formula & functional & Si 2p binding energy shift of the right atom [eV] \\
\hline
NH-bridged Si dimer with Br on the left atom and F on the right & VASP (PBE, half hole) & 1.51 \\